HISS run on interstitial H near SiO2 on Si-strained Si0.75Ge0.25(001), distance to interface 2 = 1.0 Å, in a-SiO2, CN(O) = 1 at q = +1, CN(Si) = 1 at q = -1 (remark: one site in one model; shallow levels aren't counted; its rebonding leaves an atom further out short of a bond) finished: stable charge state at the VBM of Si0.75Ge0.25 = 1 e, favored charge state under n-type-limit conditions, EF = EC of Si0.75Ge0.25 = -1 e